{"compound": "amorphous HfO₂ with 6.7×10¹⁴ OH/cm²", "system": "reaction [C5H7O2]* + HfCpCl3 → Cl* + [C5H7O2]Hf(C5H5)Cl2* (HfCpCl3 = trichloro(cyclopentadienyl)hafnium) at a full inhibitor layer of acetylacetone (enol) (bound by Hacac + OH* → C5H7O2* + H2O; 3.3 per nm²), less one molecule per cell,, surface cell area 1.19 nm²", "method": "r²SCAN+rVV10", "remark": "an unconfirmed saddle; one patch of a glass that a learned potential made", "TS Hf···O distance, shorter reacting contact [angstrom]": 2.82, "longer reacting Hf–O bond distance at the saddle point [angstrom]": 2.90, "TS Cl···Hf distance, shorter reacting contact [angstrom]": 2.36, "longer reacting Cl–Hf bond distance at the saddle point [angstrom]": 3.97}